r2SCAN+rVV10 gives NO on F-terminated monoclinic HfO2(-111), 18.3 F per nm² (molecular adsorption, coverage 0.76 nm⁻²) (remark: the surface is metastable, as it has a lower form) a q_ads (Bader, net) of 0.06 e, an adsorbate-induced shift of the vacuum level of -0.26 eV and a size of the Hirshfeld-partitioned spin moment on the adsorbed species of 0.89 μB.
r2SCAN+rVV10 predicts that a surface Mo atom (bonded to 10 Mo, and to Cl of the adsorbate; level with the adsorbate-free surface's top heavy atom; one of 4 alike) beside intact adsorbed HfCp2Cl2 on uncovered (110) face of molybdenum (surface coverage 0.89 nm⁻²) (remark: at best metastable, as a reacted form is lower) has a minimum Mo–Mo bond length of 2.65 Å, a maximum Mo–Mo bond length of 3.14 Å and a Mo–Cl(ads) bond length of 2.92 Å.
r2SCAN gives an O atom (neighbours In at 2.08 Å (which has 4 O), In at 2.09 Å (5 O), In at 2.21 Å (6 O); 2.28 Å from the defect) at an O vacancy (charge +2; the missing O was bonded to 4 In; nearest metals In at 2.3 Å, In at 2.3 Å, In at 2.6 Å, In at 2.6 Å and In at 3.3 Å) in amorphous mixed oxide of indium, gallium and zinc in the atomic proportions 4:2:3 (remark: not checked against measurements; a learned potential made the glass; without the cell's charged background, about 0.2 eV higher per unit of positive charge; with the core hole its sign may differ) an O 1s BE shift (initial state only) vs. mean O BE of the defect-free film of 0.37 eV and an initial-state O 1s core-level shift (CLS) from the same atom's binding energy in the pristine structure of 0.54 eV.
r2SCAN gives H in an interstitial position in rhombohedral LaAlO3 (in the q = +1 charge state) a q_Bader(O) for one atom 2.6 Å from the defect center of -1.56 e, a q_Bader(O) for one atom 2.7 Å from the defect center of -1.56 e, a q_Bader(O) for one atom 2.9 Å from the defect center of -1.56 e, a q_Bader(O) for one atom 3.0 Å from the defect center of -1.56 e, an avg. Bader charge (2 O sites, 3.2 Å from defect center) of -1.56 e and an avg. Bader charge (2 La sites, 3.3 Å from defect center) of 2.17 e.
harmonic transition-state theory on optB88-vdW//rev-vdW-DF2 predicts that the reaction Ir(CH3NC(CH3)NCH2)* → Ir* + CH3NC(CH3)NCH2* on Ir(111) (remark: the same calculation in rev-vdW-DF2 missed its lab check on barriers) has a log10 k_fwd (s⁻¹) at 200 °C of 2.9, a log10 k_fwd (s⁻¹) at 300 °C of 4.4, a log10 k_fwd (s⁻¹) at 400 °C of 5.5 and a common logarithm of the rate constant of the back reaction in s⁻¹ per site, at 300 °C and unit coverages of 5.7.
DD-RSH-CAM gives Al in an interstitial position in Te-I (remark: a charge may not be stable; a lower state may be missing; a further charge may be stable; this method missed its lab check) a highest thermodynamically stable charge state of 3 e.
PBEsol ΔSCF on r2SCAN+rVV10 geometries gives a C atom (in C3H6O; bonded to 3 H and C; C-C 1.52 Å) of reacted acetone (inserted into a surface Si-O bond) on amorphous SiO2 with 4.1 OH per nm² (coverage 0.69 per nm²) (remark: not checked against measurements; one small patch, and a learned potential made the glass; the surface is metastable, as it has a lower form; other products may be lower) a core-level C 1s binding-energy shift (relative to C bonded to 3 H and C in gaseous acetone) of -0.42 eV.
PBEsol (partly with r2SCAN force constants) + T-matrix and Boltzmann transport predicts that a Ge-for-C substitution in 4H-SiC (4H, hex. C lattice site, uncharged, 1E+20 defects/cc) (remark: the same calculation in r2SCAN missed its lab check) has a κL (⊥ c, 300 K) of 176 W m-1 K-1 and a lattice contribution to the thermal conductivity in the c direction at 300 K of 158 W m-1 K-1.
r2SCAN+rVV10 predicts that a C atom (bonded to 3 H and O; one of 4 alike) of gaseous tetramethoxysilane (Si(OMe)4) (isolated-molecule calculation) has a length of the C–H bond of 1.09 Å and a length of the C–O bond of 1.42 Å.
HSE06 on r2SCAN geometries gives a Ga atom (bonded to 5 O; 3.35 Å from the defect) at an O vacancy holding one H (charge +1; as H on metal; the missing O was bonded to 1 In, 1 Ga and 1 Zn; nearest metals Zn at 2.0 Å, Ga at 2.0 Å, In at 2.5 Å, Ga at 2.7 Å and Ga at 3.1 Å) in amorphous InGaZnO4 (remark: such values missed their lab check; a learned potential made the glass; the sign means little, as η is near 1) a ⁷¹Ga NMR quadrupolar coupling parameter C_Q of -10.3 MHz.
rev-vdW-DF2 on r2SCAN+rVV10 geometries gives one H2 molecule in Al2O3 (amorphous) (bottleneck of one cell, ring = 4 Al + 4 O, d(bottleneck center–nearest atom) = 1.88 Å in the unperturbed host, guest–host d_min = 1.99 Å for H···O) (remark: not checked against measurements; a learned potential made the glass) an activation energy for permeation, from the gas phase to the top of the easiest path through the glass of 2.06 eV and a diffusion energy barrier ΔE_diff (top of the easiest pathway through the glass, with the lowest-energy site as zero) of 1.85 eV.
r2SCAN on r2SCAN+rVV10 geometries predicts that a free-standing (011) slab of monoclinic (P21/c) Hf0.5Zr0.5O2 with 8 cation layers (alternating planes of hafnium and zirconium, uptake of 2 H2O per 38 Å² cell on each face) (remark: the same calculation in r2SCAN+rVV10 missed its lab check) has a surface energy γ (mean of both faces, relative to the crystal and free H2O at 0 K) of 0.1 J/m2 and an E_ads per H2O on the clean slab (negative if exothermic) of -1.779 eV.
LC-ωPBE-D3(BJ)/SMD//B3LYP-D4 gives the aqueous cleavage of the Ga-N bond of [Ga(OH)3-NH2]⁻ (a cluster model of GaN in an alkali) by H3PO4 (3 further explicit waters, etchant at 1 mol/L, a path on which the metal first binds the new group) (remark: this method missed its lab check; the change with temperature is unreliable; the metal has fewer neighbors than in many solids, so may react far more easily than its film; the metal may hold too few waters; ωB97M-V's barriers on metals are below measured ones) a log10 k (Eyring, per bond, k in s⁻¹, 80 °C, 1 M etchant) of 7.1 and a log10 k (Eyring, per bond, k in s⁻¹, 160 °C, 1 M etchant) of 8.1.
HSE06 on r2SCAN geometries gives a Ga atom (neighbours O at 1.82, 1.86 and 1.90 Å; nearest metal In at 3.02 Å; 1.74 Å from the defect) with the most spin in its sphere at an O vacancy (charge +1; the missing O was bonded to 1 In, 1 Ga and 1 Zn; nearest metals Ga at 1.7 Å, In at 2.1 Å, Zn at 2.4 Å, In at 3.5 Å and In at 3.5 Å) in amorphous mixed oxide of indium, gallium and zinc in the atomic proportions 1:1:4 (remark: not checked against measurements; a learned potential made the glass; it may ionize in a larger cell; this method's Ga and In couplings were 30 to 70% too small in two measured radicals; the isotropic part lacks core polarization; this form is never the stable one in HSE06) an isotropic ⁶⁹Ga hyperfine interaction A_iso of 1721 MHz, a ⁶⁹Ga principal hyperfine coupling (smallest in magnitude) of 1662 MHz, a ⁶⁹Ga hyperfine principal value (intermediate in magnitude) of 1668 MHz and a ⁶⁹Ga hyperfine principal value (largest in magnitude) of 1833 MHz.
PBEsol + Boltzmann transport predicts that N adatom on bcc W(100), one per surface cell (slab supercell with a 161 Å² surface area per side) (remark: the same calculation in r2SCAN missed its lab check; the bare face reconstructs in this cell) has a 1 - p (0 for a specular surface) of 0.666, a dρ/d(1/t) per surface in the thick-film limit of 11.52 μΩ cm nm, a diffuse scattering cross-section per defect, σ_diff of 30.0 Å² and a resistivity-thickness product increment from surface defects, per unit areal density (1 nm⁻²), referenced to the clean surface of 5.19 μΩ cm nm.
ωB97M-V//ωB97X-D3(BJ) predicts that the appearance of Cl⁺ from gaseous GaFCl2 under electron impact (co-products: GaFCl + 2 e⁻) (remark: not checked against measurements) has a thermodynamic threshold (T = 0 K) of 17.09 eV.
rev-vdW-DF2//r2SCAN+rVV10 gives the reaction Si2H6(g) → Si2H5* + H* (dissociative adsorption; Si2H5 goes to the Si rest atom and H to the Si adatom) at an adatom and the nearest rest atom (bare Si and bare Si) on clean Si(111)-2x2, adatom model (1.54 nm² slab cell) (remark: r2SCAN+rVV10 missed its lab check on barriers; a lower path may exist) an activation energy with respect to the adsorbed reactant of 0.62 eV, an energy of the transition state above the separated reactants of 0.24 eV, a barrier for the reverse reaction of 2.14 eV and an overall barrier height, largest energy difference between any state and a later, higher one of 0.62 eV.
LDA predicts that B3-type GaN with Nd at 33.3% cation-site occupancy (no applied stress, one SQS realization with cell contents Ga32Nd16N48) (remark: not checked against measurements; sensitive to the k-mesh or electronic state) has an E − Ewz of 50.6 meV per formula unit.
optB88-vdW//rev-vdW-DF2 gives H adlayer on the Ru(10-15) surface (simulation cell of 1.35 nm² in the surface plane) an average formation energy per adsorbed species at 17.7 per square nanometre, relative to H2 in the gas phase of -0.44 eV, an average formation energy per adsorbed species at 20.7 per square nanometre, relative to H2 in the gas phase of -0.39 eV and an average formation energy per adsorbed species at 23.6 per square nanometre, relative to H2 in the gas phase of -0.33 eV.
r2SCAN+rVV10 gives a short-circuited metal-insulator-metal stack (metal: Al(111), insulator: wurtzite Al0.67Sc0.33N(0001)) (8 cation planes thick, ordered alloy with zigzag chains of the rarer cation, fcc Al strained to fit the film, abrupt single-domain model, with 2/3 N added for each outermost cation at its top interface, polarized toward the top interface) (remark: the same calculation in HSE06 missed its lab check; an electrode reconstructed) an EC − EF at the interface that the polarisation points away from of 0.94 eV, an electron SBH at the interface on the head side of the polarization vector of 0.98 eV, a hole Schottky barrier height with polarization pointing away from the interface of 2.42 eV and a hole barrier Φh at the interface with positive bound polarization charge of 2.38 eV.
r2SCAN gives an O atom (bonded to 4 Zn; 3.28 Å from the defect) at an O vacancy holding one H (charge +1; as H on metal; the missing O was bonded to 1 In and 4 Zn; nearest metals Zn at 1.8 Å, Zn at 2.2 Å, In at 2.2 Å, Zn at 2.6 Å and Zn at 2.7 Å) in amorphous In-Zn oxide (In:Zn = 1:5) (remark: not checked against measurements; a learned potential made the glass; without the cell's charged background, about 0.2 eV higher per unit of positive charge; with the core hole its sign may differ) an O 1s BE shift (initial state only) vs. mean O BE of the defect-free film of -0.33 eV and an initial-state O 1s core-level shift (CLS) from the same atom's binding energy in the pristine structure of -0.18 eV.
CCSD(T)//ωB97X-D3(BJ) predicts that gaseous IrOCl4 (name: tetrachlorooxoiridium) (remark: not checked against measurements; lacks the spin-orbit correction) has a VIE of 10.40 eV.
r2SCAN+rVV10//rev-vdW-DF2 gives the elementary step cyclo[CH(CH2CH3)CH2CH2CH2CH2]* ⟶ cyclo[C(CH2CH3)CH2CH2CH2CH2]* + H* on the Ni-terminated (100) facet of δ-Ni2Si in the cell setting b < a < c (remark: not checked against measurements) a ΔE of reaction with adsorbates at infinite separation of 0.25 eV.
harmonic transition-state theory on optB88-vdW//rev-vdW-DF2 predicts that the reaction of adsorbed Mo(NH2)(OH) to form adsorbed Mo(H2O)(NH) at the molybdenum/nitrogen-terminated (001) face of beta-phase Mo2N (remark: the same calculation in rev-vdW-DF2 missed its lab check on barriers; the program warned about an electronic state) has a log10 k_fwd (s⁻¹) at 200 °C of -7.7, a log10 k_fwd (s⁻¹) at 300 °C of -3.9 and a log10 k_fwd (s⁻¹) at 400 °C of -1.3.